First-principles data

(100) face of Cu2O with 5.6 bridging OH groups per square nanometer, as a model of natively oxidized copper, against methylated amorphous SiO2 with 2.8 Si-CH3 and 1.4 OH groups per square nanometer, as a model of SiOCH, initial uptake of bis(ethylcyclopentadienyl)ruthenium with no inhibitor, precursor supplied at 10 Pa by transition-state theory on HSE06-D3(BJ)//r2SCAN+rVV10 (no better than guessing on published processes) (remark: r2SCAN+rVV10 missed its lab check on sticking probabilities; first steps on ideal surfaces, not a film's selectivity; one patch of a glass that a learned potential made; the slab may have a lower form; this approach missed its lab check on selectivity; uptake on SiOCH may be too high; uptake on oxidised Cu may be too high) => log₁₀(r(oxidised Cu)/r(SiOCH)), T = 250 °C 10.2, log₁₀(r(oxidised Cu)/r(SiOCH)), T = 350 °C 8.0